F-terminated amorphous HfO2 (6.7 F nm⁻²), surface O atom (bonded to 2 Hf, and to O of the adsorbate; 2.3 Å below the adsorbate-free surface's top heavy atom) beside adsorbed atomic O, coverage 0.84 per nm² by r2SCAN+rVV10 (remark: one small patch, and a learned potential made the glass; the surface is metastable, as it has a lower form; a bond of the surface opens) -> length of the shortest oxygen–hafnium bond 2.15 angstrom, d_max(O–Hf) 2.16 angstrom, bond length from surface O to adsorbate O 1.47 angstrom
Ta-O bond breaking by H3PO4(aq) in Ta2O5 modeled as a TaO(OH)2-OTaO(OH)2 cluster, 1 further explicit water, etchant at 1 mol/L, a path on which the metal first binds the new group by r2SCAN-D4/SMD//B3LYP-D4 (remark: this method missed its lab check; the change with temperature is unreliable; the metal has fewer neighbors than in many solids, so may react far more easily than its film; the metal may hold too few waters; ωB97M-V's barriers on metals are below measured ones; forms with a further bridge, which can be much lower, were left out) -> log10 k (Eyring, per bond, k in s⁻¹, 80 °C, 1 M etchant) 3.9, log10 k (Eyring, per bond, k in s⁻¹, 160 °C, 1 M etchant) 5.5
a free-standing (001) film of 6 cation layers cut from monoclinic (P21/c) HfO2, 2×1 cell, bare, doped with 1 Zr for Hf per 53 Å² cell, dopants in the outermost cation layer by r2SCAN+rVV10 (remark: not checked against measurements) -> solution energy (taking up monoclinic ZrO2 and giving off monoclinic HfO2) -0.195 eV per Zr, dopant-induced shift in the vacuum-level step ΔE_vac (dopant side minus far side) -0.07 eV
β-Si3N4, vacancy-titanium pair (VN–TiSi), on the N site with 3 Si neighbours at a mean 1.73 Å, net spin 0 μB at charge +1 and 1 μB at charge 0 by DFT-HSE06 (remark: such barriers missed their lab check, and real ones can be far lower) -> hole capture barrier Eb (classical, CCD, initial charge state q = 0) 0.40 eV, Marcus-theory energy barrier to hole capture, initial charge 0 0.37 eV
In2O3 with an amorphous structure, reaction In-O + H2 → In-H + H-O of one molecule with one In-O bond, at one 2.11 Å bond picked as typical, with the attacked In bonded to 5 O, and the leaving O to 4 In at angles of 99°, 117° and 126° to the bond, with the molecule beside it, before it reacts by r2SCAN+rVV10 (remark: a learned potential made the glass; other bonds change too) -> Bader charge on the attacked In atom 1.90 e, QTAIM charge of the leaving O atom -1.27 e, atoms-in-molecules (AIM) net charge of the molecule's attacking hydrogen 0.08 e, transferred-H Bader charge -0.09 e
surface reaction Mo(N(CH3)2)4(NH3)* → Mo(N(CH3)2)4* + NH3* on β-Mo2N(001) with mixed Mo/N termination by harmonic transition-state theory on r2SCAN+rVV10//rev-vdW-DF2 (remark: the same calculation in rev-vdW-DF2 missed its lab check on barriers; may include the slab's own magnetism; the program warned about an electronic state; the barrier may be far too high, as the path may not begin at the reactant's lowest pose; no saddle, as the path falls straight to the products; further bonds break past the saddle) -> log10 of the reverse rate constant in s⁻¹ at 300 °C, per site at unit coverages -1.0
rutile SnO2 (space group P42/mnm), Mn on Sn's site, charge 0, spin 3/2, about D2h symmetry, nucleus: O with 1 Mn at 1.96 Å and 2 Sn at 2.09 Å, 1.96 Å from the atom with the most spin, mean of 2 alike by DD-PBE0 on HSE06 geometries -> isotropic part of the ¹⁷O hyperfine tensor 2.10 MHz, anisotropic ¹⁷O hyperfine coupling constant b (A∥ = a + 2b) 3.01 MHz, ¹⁷O quadrupole coupling constant 7.39 MHz, net spin within the atom's Voronoi cell -0.014 electrons
iridium silicide IrSi (space group Pnma), unsupported nanowire of diameter 0.81 nm with its axis along [100], made, 20 atoms per repeat, as Ir10Si10, 300 K, current along the wire, by projection on atomic spheres by DFT-r2SCAN (remark: partly reconstructed from the ideal cut; gapped, so only thermal carriers conduct and the value is very unsure) -> fraction of the ballistic conductance carried by undercoordinated atoms 88.0 %
a free-standing (100) film of 6 cation layers cut from cubic (Fm-3m) ZrO2, with 2 H2O taken up on each face per 26 Å² cell by r2SCAN+rVV10 (remark: not checked against measurements; the film left that phase as it relaxed, and what it became depends on the search; sensitive to the arrangement of H) -> relative change in interlayer spacing from the bulk value for cation layers 1 and 2 (layer 1 at the face with the higher vacuum level) 0.4 %, relative change in interlayer spacing from the bulk value for cation layers 2 and 3 (layer 1 at the face with the higher vacuum level) 0.3 %, relative change in interlayer spacing from the bulk value for cation layers 3 and 4 (layer 1 at the face with the higher vacuum level) 0.6 %, relative change in interlayer spacing from the bulk value for cation layers 4 and 5 (layer 1 at the face with the higher vacuum level) 0.3 %, relative change in interlayer spacing from the bulk value for cation layers 5 and 6 (layer 1 at the face with the higher vacuum level) 0.4 %
amorphous indium gallium zinc oxide with an atomic ratio of In:Ga:Zn = 2:3:1, In atom (neighbours O at 2.07, 2.09, 2.19, 2.20 and 2.21 Å; nearest metal Ga at 3.22 Å; 1.98 Å from the defect) at an O vacancy (charge +2; the missing O was bonded to 1 In and 2 Ga; nearest metals Ga at 2.0 Å, In at 2.0 Å, Ga at 3.0 Å, Ga at 3.1 Å and Ga at 3.5 Å) by LAK on r2SCAN geometries (remark: such values missed their lab check, which had only other elements; a learned potential made the glass) -> C_Q (e²qQ/h) of ¹¹⁵In 178 MHz, electric field gradient asymmetry parameter 0.75
interstitial H inside the layer in free-standing monolayer 1T-HfSe2 by DFT-HSE06 -> stable charge state at midgap Fermi level -1 e, most positive stable charge state 0.00 e, minimum stable charge state -1 e
cubic ZnS, vacant zinc site (VZn), charge -2, atom: S with 3 Zn at 2.26 Å, 2.2 Å from the defect by r2SCAN ΔSCF (remark: such values missed their lab check, which had only other elements) -> S 2p core-level shift relative to the perfect crystal -1.61 eV, initial-state contribution to the S 2p core-level shift relative to the perfect crystal -1.65 eV, final-state contribution to the S 2p core-level shift relative to the perfect crystal 0.04 eV